{"compound": "monoclinic HfO2", "space_group": "P21/c", "system": "Y on Hf's site next to interstitial Cu, charge -1, spin 1/2, about C1 symmetry, nucleus: Y with 7 O at 2.17 to 2.33 Å, part of the defect, 3.39 Å from the atom with the most spin", "method": "r2SCAN on HSE06 geometries", "remark": "hardly checked against measurements for such a metal; this charge is never the stable one; the isotropic part lacks core polarization", "isotropic part of the ⁸⁹Y hyperfine tensor [MHz]": 0.00, "Y-89 axial HFCC b (A∥ = a_iso + 2b) [MHz]": -0.06}
{"compound": "alpha-quartz GeO2", "system": "P(Ge)-Y(Ge) complex, charge +1, spin 1/2, about C1 symmetry, nucleus: Y with 6 O at 2.04 to 3.00 Å, part of the defect, 2.48 Å from the atom with the most spin", "method": "r2SCAN on HSE06 geometries", "remark": "a lower, rearranged state exists; the isotropic part lacks core polarization", "isotropic part of the ⁸⁹Y hyperfine tensor [MHz]": 5.58, "Y-89 axial HFCC b (A∥ = a_iso + 2b) [MHz]": 0.12}
{"compound": "cubic Y2O3", "system": "Co(Y) center, charge -2, spin 1, on the Y site with 6 O at a mean 2.28 Å, about C1 symmetry, nucleus: Y with 6 O at 2.23 to 2.34 Å, 3.28 Å from the atom with the most spin", "method": "r2SCAN on HSE06 geometries", "remark": "hardly checked against measurements for such a metal; the isotropic part lacks core polarization", "isotropic part of the ⁸⁹Y hyperfine tensor [MHz]": 3.00, "Y-89 axial HFCC b (A∥ = a_iso + 2b) [MHz]": 0.19}
{"compound": "zircon-type ZrSiO4", "system": "Y(Zr)-Y(Zr) complex, charge -1, spin 1/2, about Cs symmetry, nucleus: Y with 8 O at 2.17 to 2.39 Å, part of the defect, 2.34 Å from the atom with the most spin", "method": "DD-PBE0 on HSE06 geometries", "remark": "the isotropic part lacks core polarization", "isotropic part of the ⁸⁹Y hyperfine tensor [MHz]": 3.63, "Y-89 axial HFCC b (A∥ = a_iso + 2b) [MHz]": 0.14}